[r2SCAN ΔSCF] a-InGaZnO4 at a low density of 5.24 g/cm³, In atom (with a share of the trapped electrons; neighbours O at 2.11, 2.12 and 2.18 Å; nearest metal In at 2.67 Å; 2.66 Å from the defect) at interstitial H (charge -1; as a hydroxyl; nearest metals Ga at 2.6 Å, In at 2.7 Å, In at 2.7 Å, In at 2.9 Å and Zn at 3.0 Å) (remark: not checked against measurements; a learned potential made the glass; metals trap two of the electrons, and in HSE06 such forms are almost never as stable as charge +1; includes a lasting rearrangement of the glass; without the cell's charged background, about 0.2 eV higher per unit of positive charge): In 3d core-level shift (CLS) from the mean In binding energy in the pristine film = -0.14 eV